DFT results

ωB97X-D3(BJ) predicts that a reaction intermediate of CuI + Al(CH3)2Cl → CuCl + Al(CH3)2I (ligand exchange, gas phase) (singlet, with both the old and the new bonds) has an entropy at 298 K and 1 bar relative to the separated reactants of -159.6 J/(mol K) and a total Hirshfeld charge on the first reactant's atoms of 0.19 e.

ωB97X-D3(BJ) predicts that the reactant complex of the gas-phase ligand exchange Al(CH3CH(CH3)O)(CH3)2 + Ga(CH3)3 → Al(CH3)3 + Ga(CH3CH(CH3)O)(CH3)2 (singlet) has an entropy at 298 K and 1 bar relative to the separated reactants of -215.6 J/(mol K), a Al-Ga distance (additional bond between the two reactants) of 2.56 Å, a Al-Ga Mayer bond order (additional bond between the two reactants) of 0.24, a C-Ga distance (additional bond between the two reactants) of 2.18 Å, a C-Ga Mayer bond order (additional bond between the two reactants) of 0.54 and a total Hirshfeld charge on the first reactant's atoms of -0.04 e.

ωB97X-D3(BJ) gives the reactant complex of the gas-phase ligand exchange Rh(acac)(cod) + Al(CH3)2Cl → Rh(cod)Cl + Al(acac)(CH3)2 (singlet; acac: acetylacetonate, cod: 1,5-cyclooctadiene) an entropy at 298 K and 1 bar relative to the separated reactants of -186.8 J/(mol K) and a total Hirshfeld charge on the first reactant's atoms of 0.29 e.

ωB97X-D3(BJ) predicts that an intermediate of the gas-phase protolysis W(NH2)3Cl3 + NH3 → W(NH2)4Cl2 + HCl (singlet, whose only reacting bonds are the old H-N and the new W-N) has an entropy at 298 K and 1 bar relative to the separated reactants of -143.1 J/(mol K) and a total Hirshfeld charge on the first reactant's atoms of -0.22 e.